First-principles data

r2SCAN run on SrNb8O14 (space group Pbam), at 600 K finished: lattice thermal conductivity = 2.0 W/(m K), isotopically pure lattice thermal conductivity = 2.0 W/(m K), lattice thermal conductivity in 100 nm grains = 1.8 W/(m K), lattice thermal diffusivity = 0.63 mm²/s, isochoric heat capacity = 3.14 MJ/(m³ K), heat capacity weighted anharmonic linewidth percent of frequency = 3.9
r2SCAN run on ZnGa2Se3S (space group P1, no. 1), evaluated at temperature T = 300 K finished: lattice thermal conductivity (a) = 8.6 W/(m K), lattice thermal conductivity (b) = 8.7 W/(m K), lattice thermal conductivity (c) = 11 W/(m K)
r2SCAN+rVV10 run on BiAl2Se4 (space group P4/nnc), at 600 K finished: lattice thermal conductivity (a) = 1.2 W/(m K), lattice thermal conductivity (b) = 1.2 W/(m K), lattice thermal conductivity (c) = 2.5 W/(m K)
r2SCAN+U run on GaCrSbO6 (space group P42nm, no. 102), evaluated at temperature T = 300 K finished: lattice thermal conductivity = 16 W/(m K), isotopically pure lattice thermal conductivity = 16 W/(m K), lattice thermal conductivity in 100 nm grains = 9.6 W/(m K), lattice thermal diffusivity = 5.4 mm²/s, isochoric heat capacity = 2.90 MJ/(m³ K), heat capacity weighted anharmonic linewidth percent of frequency = 1.3
r2SCAN+U run on NiIrSbO6 (space group P42nm), at 300 K finished: lattice thermal conductivity (a) = 28 W/(m K), lattice thermal conductivity (b) = 28 W/(m K), lattice thermal conductivity (c) = 36 W/(m K)
r2SCAN run on Li2CdZrF8 (space group I-4, no. 82), evaluated at temperature T = 300 K finished: lattice thermal conductivity = 3.0 W/(m K), isotopically pure lattice thermal conductivity = 3.1 W/(m K), lattice thermal conductivity in 100 nm grains = 2.4 W/(m K), lattice thermal diffusivity = 1.0 mm²/s, isochoric heat capacity = 3.03 MJ/(m³ K), heat capacity weighted anharmonic linewidth percent of frequency = 3.5
r2SCAN run on La3YO6 (space group R-3, no. 148), evaluated at temperature T = 600 K finished: lattice thermal conductivity (a) = 3.9 W/(m K), lattice thermal conductivity (b) = 3.9 W/(m K), lattice thermal conductivity (c) = 3.3 W/(m K)
r2SCAN+rVV10 run on Zn2P2S6 (space group C2/m), at 300 K finished: lattice thermal conductivity = 1.5 W/(m K), isotopically pure lattice thermal conductivity = 1.5 W/(m K), lattice thermal conductivity in 100 nm grains = 1.1 W/(m K), lattice thermal diffusivity = 0.84 mm²/s, isochoric heat capacity = 1.80 MJ/(m³ K), heat capacity weighted anharmonic linewidth percent of frequency = 6.7
r2SCAN run on Cd5OS4 (space group I-4m2, no. 119), evaluated at temperature T = 300 K finished: lattice thermal conductivity = 5.9 W/(m K), isotopically pure lattice thermal conductivity = 6.1 W/(m K), lattice thermal conductivity in 100 nm grains = 3.4 W/(m K), lattice thermal diffusivity = 3.6 mm²/s, isochoric heat capacity = 1.64 MJ/(m³ K), heat capacity weighted anharmonic linewidth percent of frequency = 1.3
r2SCAN run on HoBi2O4Cl (space group P4/mmm, no. 123), evaluated at temperature T = 300 K finished: lattice thermal conductivity = 6.6 W/(m K), isotopically pure lattice thermal conductivity = 6.7 W/(m K), lattice thermal conductivity in 100 nm grains = 4.9 W/(m K), lattice thermal diffusivity = 3.1 mm²/s, isochoric heat capacity = 2.13 MJ/(m³ K), heat capacity weighted anharmonic linewidth percent of frequency = 2.7
r2SCAN run on silver indium tungsten oxide (space group C2/c, no. 15), evaluated at temperature T = 300 K finished: lattice thermal conductivity (a) = 3.2 W/(m K), lattice thermal conductivity (b) = 2.4 W/(m K), lattice thermal conductivity (c) = 5.7 W/(m K)
r2SCAN+rVV10 run on IrS4 (space group P21/c, no. 14), evaluated at temperature T = 600 K (remark: metallic, and in good metals electrons carry most of the heat; the lattice part leaves out scattering by electrons, so may be too high) finished: lattice thermal conductivity = 6.4 W/(m K), isotopically pure lattice thermal conductivity = 6.4 W/(m K), lattice thermal conductivity in 100 nm grains = 3.9 W/(m K), lattice thermal diffusivity = 3.0 mm²/s, isochoric heat capacity = 2.14 MJ/(m³ K), heat capacity weighted anharmonic linewidth percent of frequency = 2.9